Simulation summary

[rev-vdW-DF2] carborundum in P-6m2, #187, +1.2% biaxial strain in the (0001) plane: electron effective mass m* = 0.37 m₀; vs measured: unstrained SiC (phase not stated): electron mass = 0.6 m_e
[PBEsol] Sc2YF9 in Cmmm, #65 (remark: doubtful): electron effective mass m* = 2.30 m₀
[PBEsol] PbRb2O2 in P212121, #19: electron effective mass m* = 1.10 m₀
[PBEsol] MnTiO3 in Imma (remark: not the ground state; doubtful: the gap is so narrow that the bands may be inverted): electron effective mass m* = 0.82 m₀
[PBEsol] GeZr2TiO8 in I-4, #82: electron effective mass m* = 2.25 m₀
[r²SCAN] GaSc2N3 in P-3m1, #164, +2.4% biaxial strain in the (0001) plane, other dimensions held: electron effective mass m* = 0.44 m₀
[LDA] orthorhombic potassium tetrathioantimonate, -1% biaxial strain in the (001) plane: electron effective mass m* = 0.46 m₀
[PBEsol] La2SiGeO7 in Cm, #8: electron effective mass m* = 0.52 m₀
[PBE+D3(BJ)] AuK5O2I2 in Pbam, #55: electron effective mass m* = 0.79 m₀
[PBE+D3(BJ)] MgSn5O6 in Cm: electron effective mass m* = 0.31 m₀
[PBEsol] MgZnO2 in P-3m1: electron effective mass m* = 0.30 m₀
[rev-vdW-DF2] GeSc2Te4 in R-3m, #166: electron effective mass m* = 1.25 m₀
[PBEsol] ZrAl2O5 in Cmcm, #63, +2% biaxial strain in the (001) plane (remark: doubtful): electron effective mass m* = 4.74 m₀
[r²SCAN] Al4P2AsSb in P-42m, #111: electron effective mass m* = 0.24 m₀
[LDA] Ti2CaGeO6 in Fm-3m, #225: electron effective mass m* = 0.55 m₀
[PBE] Hf2LuNaO6 in Pmm2, #25: electron effective mass m* = 0.44 m₀
[GLLB-SC] ordered In0.5Ga0.5Se in P-6m2, #187, -0.8% biaxial strain in the (0001) plane: electron effective mass m* = 0.14 m₀
[LDA] GaInS3 in Cm, #8, -0.75% biaxial strain in the (010) plane: electron effective mass m* = 0.17 m₀
[PBE+D3(BJ)] ordered ZnSe0.6Te0.4 in Imm2, #44, -1% uniaxial strain along [001]: electron effective mass m* = 0.09 m₀
[LDA] ordered MoSe0.5S1.5 in P3m1, #156: electron effective mass m* = 0.53 m₀
[PBE] Li2TaNbO6 in R-3, +3% biaxial strain in the (0001) plane (remark: doubtful): electron effective mass m* = 0.60 m₀
[PBE] AlScLu2O6 in P4/mmm, #123: electron effective mass m* = 0.48 m₀
[rVV10] TiCoCl6 in R3 (remark: doubtful): electron effective mass m* = 4.98 m₀
[PBEsol] mercury(II) sulfate in F-43m, #216: electron effective mass m* = 0.44 m₀